1. SrNiGa$_3$ (I4mm, no. 107), Ga-site Si (6-fold site), x_Si = 6.67%: MS0 density of states within about 0.4 eV of the Fermi level 0.466 states/eV per atom
2. Co$_3$Ni (100) (Pmmn, no. 59), film 11.9 angstroms in thickness: TM net moment 1.5 μB/atom